According to DD-RSH-CAM, a substitutional B impurity at the Ge site in quartz-type GeO$_2$ (remark: this method missed its lab check on levels) has a photoluminescence linewidth at 300 K for recombination of a conduction-band electron with the defect in charge state 0 of 0.97 eV.